Calculated properties

With HSE06 hybrid DFT, we obtain for Be2CdHgTe4 in P3m1 a V/N of 28.5 A^3/atom. With HSE03, we obtain for AgTa8 in I4/mmm a density of states N(E) averaged over approximately E_F ± 0.2 eV of 0.702 states/eV per atom. With PET-OMat-S (machine-learned potential), we obtain for BaCuInSi2 in I-4m2 a G_Hill of 20.96 GPa, an E_VRH of 56.49 GPa, an elastic tensor component C11 of 81.59 GPa, an elastic tensor component C12 of 49.86 GPa, an elastic tensor component C13 of 48.95 GPa and an elastic tensor component C33 of 100.9 GPa. Calculations on AgGe2IrMg4 in P-6m2 with HSE06 hybrid DFT yield a density of states N(E) averaged over approximately E_F ± 0.2 eV of 0.205 states/eV per atom.